## Ge, vacancy–fluorine defect pair (v_Ge–F_i), at the measured lattice, charge -1, C1 but nearly Cs symmetry
RPBE results
remark: the ground state's spin is unsure; another spin is lower in r2SCAN
length of the F–Ge bond at the defect center in a supercell of 64 lattice sites with single-k-point sampling: 1.840 Å

## SiI2N(C(CH3)(NCH(CH3)2))(CH(CH3)2)(a) → iPr-amd(a) + SiI2(a) over NiSi(010) (Ni/Si-terminated, axes b < a < c), iPr-amd: N,N'-diisopropylacetamidinate
harmonic transition-state theory on r²SCAN+rVV10//rev-vdW-DF2 results
remark: the same calculation in rev-vdW-DF2 missed its lab check on barriers
base-10 logarithm of the forward reaction rate constant in s⁻¹ at 200 °C: 5.0
base-10 logarithm of the forward reaction rate constant in s⁻¹ at 300 °C: 6.4
base-10 logarithm of the forward reaction rate constant in s⁻¹ at 400 °C: 7.4
log10 of the site-normalized backward rate constant in s⁻¹ at unit coverages, 300 °C: -6.2

## β-Ga2O3 (space group C2/m) doped with 1.6×10²¹ cm⁻³ Re (4.17% substitution on the Ga sublattice), periodic array of neutral dopants, site beside 6 O, at the undoped r2SCAN lattice, site symmetry m, no spin-orbit coupling
LAK on r²SCAN geometries results
remark: not checked against measurements; dopant states pin the Fermi level, so the carrier count is an estimate
Re contribution to the conduction band minimum: 3.2 %
minority-minus-majority spin splitting of the conduction band minimum (CBM): 0.005 eV

## Mo3Si [Pm-3n], rhenium diffusion by exchange with a vacancy, on Mo's site, paired with a vacancy of Mo
PBEsol on r²SCAN geometries results
remark: the same calculation in r2SCAN missed its lab check
activation energy for diffusion with a frozen-in vacancy concentration: 2.89 eV

## In-Zn-O in the amorphous phase (In:Zn at. ratio 1:1), O atom (of a hydroxyl; neighbours In at 2.07 Å (which has 5 O), In at 2.30 Å (6 O), In at 2.47 Å (6 O); H at 1.010 Å; 1.01 Å from the defect) at interstitial H (charge +1; as a hydroxyl; nearest metals In at 2.6 Å, Zn at 2.6 Å, In at 2.6 Å, In at 2.7 Å and In at 3.2 Å)
r²SCAN with half a core hole results
remark: such values missed their lab check; a learned potential made the glass
O K-edge NEXAFS onset shift referenced to the same atom without the defect: 1.83 eV
O K-edge XAS centroid shift vs. the same atom in the defect-free structure: 1.80 eV

## iPrOH adsorbed on α-cristobalite SiO2(101) with 4.9 F per nm², coverage 0.61 per nm², intact
r²SCAN+rVV10 results
adsorbate charge state from Bader charge analysis (net charge, electron gain negative): 0.03 e
vacuum-level change caused by the adsorbate: -0.35 eV

## cuprite Cu2O, silver at an interstitial site (Ag_i)
hybrid DFT (HSE06) results
remark: a lower state may be missing; spin-orbit coupling matters here, and is left out; less sure for a partly filled d or f shell; this method missed its lab check
(+/0) CTL above the VBM: 1.40 eV
(+/0) CTL below the CBM: 0.63 eV

## wurtzite GaN [P63mc], Be on Ga's site next to Ca on Ga's site, net spin 1 μB at charge -1 and 0 μB at charge -2
HISS results
remark: the pair isn't bound at some charges; such barriers missed their lab check, and real ones can be far lower
ΔEb for electron capture, q = -1 (classical, from potential energy curves along the configuration coordinate): 0.74 eV
Marcus barrier for electron capture in charge state -1: 0.72 eV
activation barrier for capture of a hole at charge -2, Marcus model: 0.35 eV

## non-crystalline In–Ga–Zn oxide with [In]:[Ga]:[Zn] = 2:1:3, O atom (bonded to 1 In and 3 Zn; 3.34 Å from the defect) at an O vacancy (charge 0; the missing O was bonded to 2 In, 1 Ga and 1 Zn; nearest metals In at 1.7 Å, Zn at 1.9 Å, Ga at 2.1 Å, In at 2.7 Å and Zn at 3.7 Å)
DFT (r2SCAN) results
remark: not checked against measurements; a learned potential made the glass; with the core hole its sign may differ
initial-state oxygen 1s core-electron binding energy minus its mean value in the film without defects: -0.17 eV
initial-state O 1s core-level binding energy shift relative to the same atom in the defect-free structure: -0.33 eV

## (0001)-oriented β-Si3N4 covered by NH2 and NH species at respective areal densities of 6.0 and 6.0 per nm², etch step (*N)2SiF2 + SF4(g) → (*N)SiF3 + *N(SF3) (SF4 breaking the Si-N back bond; once the site has reacted with 1 HF; the site also has a dative bond to *NH2), 1.50 nm² cell
HSE06-D3(BJ)//r²SCAN+rVV10 results
remark: not checked against measurements
initial-state adsorption energy Ead (negative for binding): -0.62 eV
reaction energy from separated reactants to product: 0.51 eV

## In-Ga-O in the amorphous phase (In:Ga at. ratio 2:1), O atom (bonded to 4 In; 3.52 Å from the defect) at an O vacancy (charge 0; the missing O was bonded to 2 In and 1 Ga; nearest metals In at 1.6 Å, Ga at 1.7 Å, In at 2.6 Å, In at 3.3 Å and In at 3.6 Å)
DFT (r2SCAN) results
remark: such values missed their lab check; a learned potential made the glass
C_Q(¹⁷O): -2.81 MHz
quadrupole asymmetry parameter η: 0.71

## polar Pca2_1 Hf0.5Zr0.5O2(001) slab between the (110) faces of two molybdenum electrodes shorted together, 8 cation planes thick, ordered alloy, bcc Mo strained to fit the film, single domain, polarization counted from cubic fluorite, with Sn in place of all the outermost cations at its top interface
r²SCAN+rVV10 results
remark: not checked against measurements; an interface reacted
ferroelectric modulation of the two-interface mean electron barrier (P↑ minus P↓): -0.29 eV
energy difference between polarization states (up minus down): -0.72 J/m2
top-electrode voltage at which both polarization states are equally stable (to first order): 0.74 V

## non-crystalline In–Ga–Zn oxide with [In]:[Ga]:[Zn] = 1:3:6, O atom (bonded to 2 Ga and 2 Zn; 3.34 Å from the defect) at an O vacancy with one H 2.9 Å away (charge -1; as H on metal; the missing O was bonded to 1 Ga and 2 Zn; the metals nearest to the vacant site are Ga at 1.5 Å, Zn at 1.7 Å, Zn at 1.8 Å, Zn at 2.7 Å and Ga at 3.3 Å)
LAK on r²SCAN geometries results
remark: such values missed their lab check; a learned potential made the glass; metals trap two of the electrons, and in HSE06 such forms are almost never as stable as charge +1
C_Q(¹⁷O): -3.02 MHz

## a shorted capacitor of polar (Pca21) Hf0.5Zr0.5O2 (001) between O-ended RuO2(100) electrodes, 8 cation planes thick, ordered alloy, rutile RuO2 strained to fit the film, abrupt single-domain model, polarization counted from cubic fluorite, with 1/2 O removed and 1/2 N added for each outermost cation at its top interface, polarized toward the top interface, planes counted from the interface that the polarization points away from
r²SCAN+rVV10 results
remark: not checked against measurements; an electrode reconstructed; the film became distorted at an interface
polar cation–anion offset (out of plane, cation plane no. 2): 0.08 Å
polar cation–anion offset (out of plane, cation plane no. 3): 0.17 Å
polar cation–anion offset (out of plane, cation plane no. 4): 0.17 Å
polar cation–anion offset (out of plane, cation plane no. 5): 0.18 Å
polar cation–anion offset (out of plane, cation plane no. 6): 0.18 Å
polar cation–anion offset (out of plane, cation plane no. 7): 0.18 Å

## Si vacancy near the SiO2/Si(111) interface, 8.0 Å into the Si from interface 1, at a site bonded to 4 Si, Fermi level at the VBM of Si, against Si
HISS results
remark: one site in one model; a nearby site is lower; a lower state of another sort isn't counted; not checked against measurements
formation energy for a defect charge of -1: 5.69 eV

## NH2NH adsorbed on Mo(321) precovered with 6.3 I per nm², 1.11 nm² cell
rev-vdW-DF2 results
shortest N–Mo bond length between adsorbate and surface: 2.12 Å
intramolecular N–H bond length of the adsorbed species: 1.03 Å
intra-adsorbate N–N bond length: 1.45 Å